diffusion of the interstitial B along the coincidence interface of Al-terminated θ-CuAl2(001) with O-terminated α-quartz SiO2(0001), coincidence-site match of 3:5 surface cells, θ = 15°, SiO2 strain 3.5%, -0.4%
functional: RPBE
remark: the same calculation in r2SCAN missed its lab check; an idealized interface; some host atoms leave their sites in the lowest form
point-defect segregation energy from bulk CuAl2 (negative if exothermic): -0.77 eV